Computed values

## PdNi5 (P4/mmm, No. 123)
r²SCAN results
density: 9.756 g/cm^3
average nearest-neighbor distance: 2.462 Å
cell length a: 2.549 Å
unit-cell parameter c: 10.47 Å
average distance from the Ni site to its 12 nearest neighbors: 2.507 Å

## TaSn2Pt2Te10 (C2/m)
r2SCAN+D3(BJ) results
density: 8.188 g/cm^3
average nearest-neighbor distance: 2.790 Å
cell length a: 35.20 Å
cell parameter along the b axis: 4.034 Å
unit-cell parameter c: 5.958 Å
lattice angle β of the conventional cell: 91.81 °

## InMgB4 (P6/mmm, No. 191)
r²SCAN results
density: 4.888 g/cm^3
average nearest-neighbor distance: 2.065 Å
cell length a: 3.143 Å
unit-cell parameter c: 7.241 Å
average distance from the In site to its 12 nearest neighbors: 2.638 Å

## InFeMn6O2 (Fm-3m, No. 225), (001) plane strained biaxially by -1.2%
r²SCAN results
density: 6.507 g/cm^3
average nearest-neighbor distance: 2.202 Å
minimum distance from In to its nearest neighbors: 2.864 Å
d_max from In to its first coordination shell: 2.896 Å
out-of-plane strain normal to (001): 1.012 %

## SnSeTe (P1, No. 1)
r2SCAN+D3(BJ) results
density: 5.297 g/cm^3
average nearest-neighbor distance: 2.630 Å
cell length a: 4.091 Å
cell parameter along the b axis: 6.823 Å
unit-cell parameter c: 7.697 Å
average distance from the Sn site to its 4 nearest neighbors: 2.674 Å

## CoTiGeSi (Pmn2_1, No. 31)
r²SCAN results
density: 6.434 g/cm^3
average nearest-neighbor distance: 2.399 Å
cell length a: 3.786 Å
cell parameter along the b axis: 5.705 Å
unit-cell parameter c: 4.959 Å
average distance from the Co site to its 11 nearest neighbors: 2.646 Å

## LiCo2IO6 (R3)
HSE06 results
density: 5.926 g/cm^3
average nearest-neighbor distance: 1.935 Å
cell length a: 5.128 Å
unit-cell parameter c: 12.84 Å
average distance from the Co site to its 6 nearest neighbors: 1.913 Å

## Zn3PbTe4 (I-42m, No. 121)
PBEsol results
density: 5.940 g/cm^3
average nearest-neighbor distance: 2.698 Å
cell length a: 6.383 Å
unit-cell parameter c: 12.54 Å
average distance from the Pb site to its 4 nearest neighbors: 3.072 Å

## Cr3TiC2N2 (C2/m, No. 12)
r²SCAN results
density: 6.158 g/cm^3
average nearest-neighbor distance: 2.035 Å
cell length a: 11.38 Å
cell parameter along the b axis: 2.776 Å
unit-cell parameter c: 4.811 Å
lattice angle β of the conventional cell: 114.7 °

## AlCo3 (Pm-3m), +3% biaxial strain in the (001) plane
PBEsol results
density: 7.727 g/cm^3
average nearest-neighbor distance: 2.460 Å
minimum distance from Co to its nearest neighbors: 2.460 Å
d_max from Co to its first coordination shell: 2.569 Å
out-of-plane strain normal to (001): -5.894 %

## TaMg3O4 (Cmmm, No. 65)
r²SCAN results
density: 6.728 g/cm^3
average nearest-neighbor distance: 2.095 Å
cell length a: 6.226 Å
cell parameter along the b axis: 8.736 Å
average distance from the Ta site to its 6 nearest neighbors: 2.238 Å

## Zn6CoMn (Fm-3m, No. 225)
r²SCAN results
remark: doubtful
density: 7.915 g/cm^3

## MoCrS4Cl (P4/nmm, No. 129)
rVV10 results
density: 2.986 g/cm^3
average nearest-neighbor distance: 2.226 Å
cell length a: 8.166 Å
unit-cell parameter c: 5.197 Å
average distance from the Cr site to its 5 nearest neighbors: 2.353 Å

## ordered LiIn0.5Al0.5S0.5Se1.5 (P1, No. 1)
HSE06 results
density: 3.714 g/cm^3
average nearest-neighbor distance: 2.385 Å
cell length a: 5.820 Å
cell parameter along the b axis: 5.878 Å
unit-cell parameter c: 6.891 Å
average distance from the Li site to its 4 nearest neighbors: 2.528 Å

## SnAlPt2Ca (P4/nmm, No. 129)
PBEsol results
density: 9.604 g/cm^3
average nearest-neighbor distance: 2.712 Å
cell length a: 4.182 Å
unit-cell parameter c: 11.38 Å
average distance from the Sn site to its 5 nearest neighbors: 2.654 Å

## Ag2POF5 (Imm2, No. 44)
HSE06 results
density: 3.941 g/cm^3
average nearest-neighbor distance: 1.754 Å
cell parameter along the b axis: 7.783 Å
average distance from the P site to its 6 nearest neighbors: 1.642 Å

## Fe2Rh5Pd (I4/mmm)
r²SCAN results
density: 11.16 g/cm^3
average nearest-neighbor distance: 2.675 Å
cell length a: 5.385 Å
unit-cell parameter c: 7.518 Å
average distance from the Pd site to its 12 nearest neighbors: 2.681 Å

## PdNiSr2S4 (C2/m, No. 12)
r²SCAN results
density: 4.309 g/cm^3
average nearest-neighbor distance: 2.441 Å
cell length a: 10.05 Å
cell parameter along the b axis: 6.630 Å
unit-cell parameter c: 5.419 Å
lattice angle β of the conventional cell: 91.43 °

## HgInLaS3 (Cmcm, No. 63)
PBEsol results
density: 5.633 g/cm^3
average nearest-neighbor distance: 2.572 Å
cell length a: 4.230 Å
cell parameter along the b axis: 14.52 Å
unit-cell parameter c: 10.57 Å
d_avg (S site to first-shell neighbours): 2.915 Å

## FeYKCl6 (P312, No. 149)
PBEsol results
density: 2.568 g/cm^3
average nearest-neighbor distance: 2.546 Å
cell length a: 6.538 Å
unit-cell parameter c: 6.927 Å
average distance from the Fe site to its 6 nearest neighbors: 2.452 Å

## AgNb2O6 (P-1, No. 2)
PBEsol results
density: 5.492 g/cm^3
average nearest-neighbor distance: 1.891 Å
cell length a: 3.845 Å
cell parameter along the b axis: 5.276 Å
unit-cell parameter c: 6.671 Å
average distance from the Nb site to its 5 nearest neighbors: 1.964 Å

## CuAl4MnSe8 (R3m)
r²SCAN results
density: 4.843 g/cm^3
average nearest-neighbor distance: 2.441 Å
cell length a: 7.469 Å
unit-cell parameter c: 18.27 Å
d_avg (Al site to first-shell neighbours): 2.540 Å

## MoTaSSe3 (P3m1, No. 156)
rev-vdW-DF2 results
density: 7.435 g/cm^3
average nearest-neighbor distance: 2.538 Å
cell length a: 3.361 Å
unit-cell parameter c: 12.46 Å
average distance from the Mo site to its 6 nearest neighbors: 2.565 Å

## ScHf3Ge4Sb4 (Amm2, No. 38)
r²SCAN results
density: 9.021 g/cm^3
average nearest-neighbor distance: 2.832 Å